DFT results

| Crystal | Space group | System | Theory | Remark | Result |
|---|---|---|---|---|---|
| alpha-quartz SiO2 | P3221 | Ge on Si's site next to a vacancy of Si, in its lowest form at each charge | HSE06 | depends on the cell's size; not checked against measurements | algebraically smallest eigenvalue of P_ij, the elastic dipole tensor, in the 0 charge state (positive if the crystal expands) -21.4 eV; middle principal value of the elastic dipole tensor P_ij at q = 0 (positive = expands the crystal) 1.7 eV; highest principal component of the elastic dipole tensor, P_max (charge state 0, positive for expansion of the host) 11.8 eV |
| ferroelectric orthorhombic HfO2 | - | F-vacancy pair (F_O–V_O), charge 0, spin 1/2, on the O site with 3 Hf at a mean 2.10 Å and the O site with 4 Hf at a mean 2.18 Å, about C1 symmetry, nucleus: F with 3 Hf at 2.13 to 2.33 Å, part of the defect, 2.33 Å from the atom with the most spin | PBEsol on HSE06 geometries | the electron may be partly the host's own | spin density integrated over the atom's Voronoi cell 0.050 electrons |